tetragonal P42/nmc phase of HfO2 with La (12.5% of cation sites) and Ti (6.25% of cation sites), charge-balanced by vacancies on 3.12% of the O sublattice, zero pressure, one Hf26La4Ti2O62 SQS by HSE (remark: not checked against measurements; the tetragonal cell is distorted, and is tetragonal only on average) -> shortest pseudocubic lattice parameter 5.155 Å, length of the middle pseudocubic axis 5.157 Å, longest pseudocubic lattice parameter 5.184 Å
tetragonal (P42/nmc) Hf0.5Zr0.5O2 with Sm on 12.5% of the cation sites and compensating vacancies on 3.12% of the O sites, stress-free, one quasi-random Hf14Zr14Sm4O62 cell by LDA (remark: not checked against measurements; the tetragonal cell is distorted, and is tetragonal only on average; nearer to cubic than to tetragonal) -> shortest pseudocubic lattice parameter 5.080 Å, length of the middle pseudocubic axis 5.091 Å, longest pseudocubic lattice parameter 5.092 Å
tetragonal (P42/nmc) phase of ZrO2 doped with Mg on 3.12% of cation sites, with 1.56% of the O sites vacant for charge compensation, εxx = εyy = -2% referred to the polar phase's (001) plane, this phase's own lowest-energy orientation, one SQS realization, Zr31MgO63 by GGA-PBEsol (remark: not checked against measurements) -> shortest pseudocubic lattice parameter 4.948 Å, length of the middle pseudocubic axis 5.103 Å, longest pseudocubic lattice parameter 5.143 Å
Lu-substituted m-phase ZrO2 (P21/c) with a Lu cation fraction of 12.5% and a compensating O-vacancy fraction of 3.12%, zero pressure, one Zr28Lu4O62 SQS by LDA (remark: not checked against measurements) -> shortest pseudocubic lattice parameter 5.121 Å, length of the middle pseudocubic axis 5.190 Å, longest pseudocubic lattice parameter 5.248 Å
tetragonal (P42/nmc) ZrO2 with Ce on 12.5% of the cation sites, clamped to the polar phase's (111) plane at 0% biaxial strain, in its own lowest orientation, one quasi-random Zr28Ce4O64 cell by GGA-PBEsol (remark: not checked against measurements) -> shortest pseudocubic lattice parameter 5.113 Å, length of the middle pseudocubic axis 5.119 Å, longest pseudocubic lattice parameter 5.222 Å
Y-substituted m-phase HfO2 (P21/c) with an Y cation fraction of 6.25% and a compensating O-vacancy fraction of 1.56%, zero pressure, one Hf30Y2O63 SQS by LDA -> shortest pseudocubic lattice parameter 5.072 Å, length of the middle pseudocubic axis 5.154 Å, longest pseudocubic lattice parameter 5.234 Å
tetragonal (P42/nmc) Hf0.5Zr0.5O2 with Ga on 12.5% of the cation sites and compensating vacancies on 3.12% of the O sites, stress-free, one quasi-random Hf14Zr14Ga4O62 cell by LDA (remark: not checked against measurements; the tetragonal cell is distorted, and is tetragonal only on average) -> shortest pseudocubic lattice parameter 5.001 Å, length of the middle pseudocubic axis 5.027 Å, longest pseudocubic lattice parameter 5.087 Å
monoclinic ZrO2 (P21/c) alloyed with Ti at 18.8% of the metal sites, zero pressure, one Zr26Ti6O64 SQS by r²SCAN (remark: not checked against measurements) -> shortest pseudocubic lattice parameter 5.100 Å, length of the middle pseudocubic axis 5.155 Å, longest pseudocubic lattice parameter 5.316 Å
ZrO2 + 6.25 at.% Lu + 6.25 at.% Nb (cation basis), orthorhombic Pbca, antipolar, zero pressure, one Zr28Lu2Nb2O64 SQS by r2SCAN+rVV10 (remark: not checked against measurements) -> shortest pseudocubic lattice parameter 5.031 Å, length of the middle pseudocubic axis 5.085 Å, longest pseudocubic lattice parameter 5.257 Å
non-polar orthorhombic (Pbcn) HfO2 with Al on 3.12% of the cation sites and Nb on 3.12% of the cation sites, stress-free, one quasi-random Hf30AlNbO64 cell by GGA-PBEsol (remark: not checked against measurements) -> shortest pseudocubic lattice parameter 4.887 Å, length of the middle pseudocubic axis 5.178 Å, longest pseudocubic lattice parameter 5.695 Å
monoclinic (P21/c) ZrO2 with Ga on 6.25% of the cation sites and Nb on 6.25% of the cation sites, stress-free, one quasi-random Zr28Ga2Nb2O64 cell by LDA (remark: not checked against measurements) -> shortest pseudocubic lattice parameter 5.062 Å, length of the middle pseudocubic axis 5.140 Å, longest pseudocubic lattice parameter 5.240 Å
orthorhombic antipolar HfO2 (space group No. 61, Pbca) containing tin on 18.8% of its cation sites, zero pressure, one Hf26Sn6O64 SQS by r²SCAN (remark: not checked against measurements) -> shortest pseudocubic lattice parameter 5.006 Å, length of the middle pseudocubic axis 5.063 Å, longest pseudocubic lattice parameter 5.221 Å
tetragonal P42/nmc HfO2 co-doped with Al on 3.12% of cation sites and F on 1.56% of anion sites, zero pressure, one Hf31AlO63F SQS by LDA (remark: not checked against measurements; the tetragonal cell is distorted, and is tetragonal only on average) -> shortest pseudocubic lattice parameter 5.006 Å, length of the middle pseudocubic axis 5.029 Å, longest pseudocubic lattice parameter 5.127 Å
Hf0.5Zr0.5O2 (T phase, P42/nmc symmetry), εxx = εyy = -1% referred to the polar phase's (111) plane, this phase's own lowest-energy orientation, one SQS realization, Hf16Zr16O64 by GGA-PBEsol (remark: not checked against measurements) -> shortest pseudocubic lattice parameter 5.044 Å, length of the middle pseudocubic axis 5.046 Å, longest pseudocubic lattice parameter 5.176 Å
tetragonal (P42/nmc) Hf0.5Zr0.5O2 with Mg on 3.12% of the cation sites and compensating vacancies on 1.56% of the O sites, clamped to the polar phase's (111) plane at 0% biaxial strain, in its own lowest orientation, one quasi-random Zr16Hf15MgO63 cell by LDA (remark: not checked against measurements) -> shortest pseudocubic lattice parameter 5.017 Å, length of the middle pseudocubic axis 5.017 Å, longest pseudocubic lattice parameter 5.109 Å
tetragonal P42/nmc phase of HfO2 with Al (3.12% of cation sites) and Gd (3.12% of cation sites), charge-balanced by vacancies on 1.56% of the O sublattice, zero pressure, one Hf30AlGdO63 SQS by GGA-PBEsol (remark: not checked against measurements; the tetragonal cell is distorted, and is tetragonal only on average) -> shortest pseudocubic lattice parameter 5.063 Å, length of the middle pseudocubic axis 5.071 Å, longest pseudocubic lattice parameter 5.179 Å